DFT results

When the Ca–Si complex (Ca_Al–Si_Al) in α-aluminium oxide (R-3c, #167) (charge 0, atom: Ca with 6 O at 2.07 to 2.33 Å, part of the defect) is calculated with PBEsol ΔSCF on r²SCAN geometries (remark: such values missed their lab check, which had only other elements), the Ca 2p core-level shift with respect to Ca_Al in the -1 charge state is 0.52 eV.